Computed values

Ni3SnTeO8 (R-3m) by r2SCAN+U => E$_{form}$ -1.01 eV/atom
In4AsS3 (I4/mmm) by r2SCAN => mean atomic volume 22.3 Å³ per atom